Simulation summary

harmonic transition-state theory on RPBE//rev-vdW-DF2 run on the reaction SiH2Br* → SiH2* + Br* on Si-terminated HfSi(210) (axes b < c < a) finished: log10 of the forward rate coefficient in s⁻¹ at 200 °C = 8.7, log10 of the forward rate coefficient in s⁻¹ at 300 °C = 9.4, log10 of the forward rate coefficient in s⁻¹ at 400 °C = 9.8, log10 of the site-normalized backward rate constant in s⁻¹ at unit coverages, 300 °C = 5.8
HSE06-D3(BJ)//r2SCAN+rVV10 run on amorphous Si2N2O with 1.7 NH2, 3.4 OH and 3.4 NH per nm², etch step (*NH)2(*O)SiF + HF(g) → (*NH)2SiF2 + *OH (HF breaking the Si-O back bond, with a neighbouring group of the surface as the proton's relay), at the Si that starts bonded to F at 1.59, O at 1.64, N at 1.69 and N at 1.71 Å, whose 1.64 Å bond breaks, 1.18 nm² cell (remark: not checked against measurements; its edge-sharing tetrahedra may be unusually reactive; one patch of a glass that a learned potential made; one site of one small amorphous model; the surface is metastable, as it has a lower form) finished: energy change on forming the product from the separated reactants = -0.61 eV
RPBE//r2SCAN+rVV10 run on Si(110), with one H on each top Si atom, etch step (*Si)(*SiH)2Si(NH2) + H2O(g) → (*Si)(*SiH)Si(NH2)(OH) + *SiH2 (H2O breaking the Si-Si chain bond), 1.25 nm² cell (remark: r2SCAN+rVV10 missed its lab check on barriers) finished: reaction barrier measured from the adsorbed initial state = 2.40 eV, E(TS) − E(separated reactants) = 2.30 eV, reverse activation barrier = 1.25 eV
LAK with a full core hole on r2SCAN geometries run on amorphous Ga-Zn oxide (Ga:Zn = 2:1), O atom (neighbours Ga at 1.82 Å (which has 4 O), Ga at 1.89 Å (5 O), Zn at 2.09 Å (4 O)), defect-free, quenched sample 3, 1 eV broadening, energy scale calibrated to ZnO's measured peak (remark: such values missed their lab check; a learned potential made the glass) finished: O K-edge absorption threshold (taken at a cross-section of 0.25 Mb) = 532.07 eV, center of gravity of the O K-edge absorption from 528 to 548 eV = 539.01 eV, E_peak (O K-edge XAS, peak 1 of 3) = 533.9 eV, O K-edge XAS peak position (peak 2 of 3) = 539.2 eV, position of the 3rd of 3 oxygen K-edge X-ray absorption peaks = 542.7 eV
transition-state theory on RPBE//r2SCAN+rVV10 run on OH-terminated amorphous Ta2O5 (4.7 OH nm⁻²), reaction O-AlMe2* + H2O → O-AlMe(OH)* + CH4 (co-reactant's ligand exchange; following O-H* + AlMe3 → O-AlMe2* + CH4; the grafted Al is bonded to one O and one OH of the surface), 1.27 nm² cell (remark: r2SCAN+rVV10 missed its lab check on barriers; a lower path may exist; one patch of a glass that a learned potential made) finished: log10 k for the surface reaction of the adsorbed reactant (k in s⁻¹, 300 °C) = 4.1
rev-vdW-DF2//r2SCAN+rVV10 run on fluorinated (-111)-oriented slab of monoclinic ZrO2 with 18.0 × 10¹⁴ fluorine atoms per cm², reaction Zr* + 4 F* + 4 iPrOH(g) → Zr vacancy + Zr(OiPr)4(g) + 4 HF(g) at a top Zr atom (originally bonded to 6 F; already out on the surface, 6.4 Å from its lattice site), in a rebuilt form of the surface, 1.33 nm² cell (remark: r2SCAN+rVV10 missed its lab check on which materials etch; the surface has many rebuilt forms, and lower ones may exist; the surface is metastable, as it has a lower form) finished: overall reaction energy per removed atom = 3.73 eV
r2SCAN+rVV10 run on slab model of the orthorhombic Pca21 ZrO2 (011) surface (free-standing, 8 cation layers), polar axis c, with 3 HCl taken up on each face per 38 Å² cell (remark: not checked against measurements; the bare film is only metastable; it may have no barrier to the lower form; sensitive to the arrangement of H; only metastable) finished: IE shift vs. bare film (from bulk Ev, avg. of both faces) = 2.10 eV
a mean-field microkinetic model on rev-vdW-DF2 (worse than guessing on published processes) run on thermal ALD of Rh on Rh(211) from Rh(CH2CHCHCH2)Cp, then O3, doses: 10 Pa for 2 s then 100 Pa for 10 s, with 5 s purges (remark: this model missed its lab check; every site acts as a step edge in the model; the precursor already loosens a ligand as it lands; the model has no sink for the precursor's carbon, so any that stays limits growth; no sign that the precursor is stable; crowding rests on a rough rule; saturation is unsure, as dense layers rebuild the surface; the precursor may go on decomposing, so the real window may end far lower; the film may be impure) finished: upper temperature limit of the ALD window (scanned from 50 to 400 °C) = 400 °C
PBEsol ΔSCF on HSE06 geometries run on amorphous HfO2 on an amorphous In3GaZn2O8 substrate, In atom (bonded to 5 O at 2.05 to 2.32 Å; 2.2 Å from the defect's centre; 3.8 Å into the amorphous In3GaZn2O8 from the interface) at an O vacancy with added 2 H (charge +4; 2.1 Å into the amorphous In3GaZn2O8 from the interface) in a stack (remark: atoms' shifts narrowly missed their lab check; one small model of the interface; includes a wider rearrangement of the stack; the passivant doesn't stay bonded at the defect) finished: In 3d CLS vs. mean BE inside defect-free a-In3GaZn2O8 = 1.20 eV, initial-state term of the In 3d XPS chemical shift, measured from the mean peak position within the amorphous In3GaZn2O8 layer of the model without the defect = 1.22 eV, In 3d final-state shift, referenced to the mean peak position in the interior of the pristine amorphous In3GaZn2O8 = -0.02 eV
r2SCAN+rVV10 run on Ca/Ge co-substituted GaN in the layered hexagonal phase, kept flat, with cation-site fractions of 4.17% and 4.17%, respectively, stress-free, one quasi-random Ga44Ca2Ge2N48 cell (remark: not checked against measurements) finished: energy referenced to the wurtzite polymorph = 463.3 meV per formula unit
RPBE//rev-vdW-DF2 run on reaction Al(CH3)2(Cp)* → Al(CH3)(Cp)* + CH3* on Al/Cu-terminated θ-CuAl2(101) finished: energy barrier for the surface reaction from the adsorbed initial state = 0.29 eV, transition-state energy referenced to the vapour-phase reactant = 0.25 eV
optB88-vdW//rev-vdW-DF2 run on SiHCl2 adsorbed on Si-terminated IrSi(011) (axes b < a < c) precovered with 2.5 CH2CHCH2 per nm², 1.57 nm² cell (remark: the same calculation in rev-vdW-DF2 missed its lab check on clean surfaces) finished: E_f [HCl(g)/SiH4(g)/H2(g) reference] = -2.83 eV
r2SCAN on HSE06 geometries run on GaP, Pt_{Ga}, charge -2, spin 1/2, about Cs symmetry, nucleus: P with 4 Ga at 2.35 to 2.38 Å, 5.88 Å from the atom with the most spin (remark: the isotropic part lacks core polarization) finished: A_iso(³¹P) = 41.9 MHz, dipolar ³¹P hyperfine coupling T (A∥ = A_iso + 2T) = 4.39 MHz
r2SCAN+rVV10//rev-vdW-DF2 run on reaction Ni(dmap)2* → Ni(dmap)* + dmap* on Al-terminated Ni2Al3(10-11), dmap: 1-dimethylamino-2-propoxide (remark: the same calculation in rev-vdW-DF2 missed its lab check) finished: energy barrier for the surface reaction from the adsorbed initial state = 0.47 eV, transition-state energy referenced to the vapour-phase reactant = -5.02 eV
PBEsol on r2SCAN+rVV10 geometries run on free-standing (001) slab of antipolar orthorhombic (Pbca) HfO2 with 6 cation layers, indexed on a 10.0 × 5.2 × 5.0 Å cell, bare, doped with 2 Y for Hf and 1 O vacancy per 52 Å² cell, dopants in the outermost cation layer (remark: the same calculation in r2SCAN+rVV10 missed its lab check; includes a rearrangement of a face with the dopants in the middle) finished: segregation energy relative to the middle of the film (negative = favorable) = -0.571 eV per Y
RPBE on r2SCAN geometries run on MoSi2 in I4/mmm, vacancy-mediated gallium diffusion, on Si's site, paired with a vacancy of Si (remark: not checked against measurements; activation energies built on it missed their lab check) finished: migration barrier within the (001) plane = 0.58 eV, upper limit on the migration energy for diffusion in all three dimensions = 1.30 eV, energy of the highest solute–vacancy exchange transition state above the lowest-energy solute–vacancy pair = 0.31 eV
DD-RSH-CAM run on ordered GeSe0.75S0.25 in P-1, Ag_{i}, an ordered alloy (remark: a lower state may be missing; less sure for a partly filled d or f shell; this method missed its lab check) finished: transition level (+/−) above Ev = 1.02 eV, transition level (+/−) below Ec = 0.40 eV
LAK with a full core hole on r2SCAN geometries run on amorphous In-Ga-Zn-O (In:Ga:Zn = 1:1:2), O atom (neighbours Ga at 1.88 Å (which has 4 O), Zn at 1.94 Å (4 O), Zn at 2.03 Å (5 O), In at 2.26 Å (5 O)), defect-free, quenched sample 6, 1 eV broadening, energy scale calibrated to ZnO's measured peak (remark: not checked against measurements; a learned potential made the glass) finished: O K-edge XANES peak height (absolute cross section, peak 1 of 4) = 1.02 Mb, maximum cross-section σ_max of O K-edge absorption peak 2 of 4 = 0.86 Mb, σ_abs at the 3rd of 4 O K-edge peaks = 0.85 Mb, cross section at the 4th of 4 maxima in the O K-edge XANES = 0.58 Mb
G0W0@ωB97X-D3(BJ)//ωB97X-D3(BJ) run on gaseous IrF, name: iridium monofluoride (remark: not checked against measurements) finished: binding energy of occupied level 1, counted from the highest, with levels of like energy grouped = 8.8 eV, binding energy of occupied level 2, counted from the highest, with levels of like energy grouped = 9.2 eV, binding energy of occupied level 3, counted from the highest, with levels of like energy grouped = 9.5 eV, binding energy of occupied level 4, counted from the highest, with levels of like energy grouped = 9.7 eV, binding energy of occupied level 5, counted from the highest, with levels of like energy grouped = 10.2 eV, binding energy of occupied level 6, counted from the highest, with levels of like energy grouped = 10.5 eV
PBEsol (partly with r2SCAN force constants) + T-matrix run on AlSb, Zn_{i}, neutral (remark: not checked against measurements) finished: frequency of the lowest phonon-scattering resonance, sharp or broad, determined from scattering phase shifts = 3.2 THz
LAK on r2SCAN geometries run on CdS:I (wurtzite, P6₃mc) with I replacing 1.39% of the S atoms (2.8×10²⁰ cm⁻³), periodic array of neutral dopants, at the undoped r2SCAN+rVV10 lattice, no spin-orbit coupling (remark: the same calculation in HSE06 missed its lab check) finished: calculated Δ(EC − EV) of the pristine host with the same density n of jellium-compensated electrons = 0.000 eV, increase in the optical gap ΔEg,opt (undoped host, equal electron density in jellium) = 0.715 eV, optical effective mass of the undoped host with the same number of electrons added in a jellium background = 0.317 m_0, bare plasma frequency ωp of the dopant-free host with equally many electrons in jellium = 1.10 eV
r2SCAN meta-GGA run on luzonite Ga0.75Al0.25As, Ag_{Ga}, an ordered alloy (remark: the spin is unsure) finished: N_unpaired (q = -1) = 1, N_unpaired (q = -2) = 0.0, m_loc(Ag), q = -1, PAW-sphere projection = 0.13 μB
DD-RSH-CAM run on zinc-blende Ge0.5Si0.5, Ca_{Ge} finished: most positive stable charge state = 1 e
harmonic transition-state theory on optB88-vdW//rev-vdW-DF2 run on surface reaction SiCl4_ad → SiCl3_ad + Cl_ad on Si-terminated Mo3Si(110) in the presence of 5.9 coadsorbed I per nm², 1.35 nm² cell (remark: the same calculation in rev-vdW-DF2 missed its lab check on clean surfaces' barriers; the layer rearranges into a higher form than its reference, and a lower one may exist; DFT didn't follow the whole path; may be too fast, as any rise to the separated fragments isn't counted) finished: log10 of the forward rate coefficient in s⁻¹ at 200 °C = -17.1, log10 of the forward rate coefficient in s⁻¹ at 300 °C = -12.1, log10 of the forward rate coefficient in s⁻¹ at 400 °C = -8.6, log10 of the reactive sticking coefficient at 300 °C, neglecting site blocking by the layer = -24.4